{"compound": "delafossite CuScO2", "space_group": "R-3m", "system": "ε_[0001] = -2.4%, uniaxial", "method": "PET-MAD-S 1.6 (machine-learned potential)", "elastic strain energy [meV atom⁻¹]": 7.773, "uniaxial tensile stress (negative in compression) [GPa]": -8.046}
{"compound": "Zn3BeTe4", "space_group": "P-43m", "system": "under biaxial strain of -1.5% in the (001) plane", "method": "r2SCAN meta-GGA", "remark": "without LO-TO splitting", "ω_max(Γ) [cm^-1]": 422}
{"compound": "WAlS4", "space_group": "Cmmm", "system": "+5.4% shear strain between [100] and [001]", "method": "DFT (PBEsol)", "remark": "without LO-TO splitting", "ω_max(Γ) [cm^-1]": 463}
{"compound": "ordered MgS0.5Se0.5", "space_group": "P-4m2", "method": "MN15", "calculated Eg [eV]": 5.0}